Sc2Ir5AlB2 (space group P4/mbm), plane: (0 0 1), along: 1 0 0
functional: r2SCAN
ideal shear strength on the (001) plane along the a axis: 20.8 GPa
shear strain γ at the maximum of the stress–strain curve: 25 %

orthorhombic Mn4Ti4N (space group Pmna)
functional: r2SCAN
shear modulus G: 93 GPa
E-modulus: 210 GPa

rhombohedral Cr2C3N6 (space group R-3c)
functional: r2SCAN
K0: 107 GPa

monoclinic GeTcO4 (space group C2/m)
functional: HSE06
theoretical lowest direct bandgap: 2.68 eV